At the DD-PBE0 on HSE06 geometries level, Mg on Si's site next to P on C's site in 4H-SiC (P63mc) (4H polytype, charge +2, spin 3/2, on the quasi-cubic site of C and the quasi-cubic site of Si, about C3v symmetry, nucleus: Si with 4 C at 1.85 to 1.93 Å, 1.89 Å from the atom with the most spin, mean of 3 alike) shows a spin density integrated over the atom's Voronoi cell of 0.015 electrons.

At the hybrid DFT (HSE06) level, the W-Zr pair (WHf–ZrHf) in monoclinic HfO2 (P2_1/c, No. 14) (charge +1, spin 1/2, about C1 symmetry, nucleus: Hf with 7 O at 2.04 to 2.28 Å, 3.41 Å from the atom with the most spin) shows a spin density integrated over the atom's Voronoi cell of 0.006 electrons and an atomic d spin population ρd (PAW sphere) of 0.005 electrons.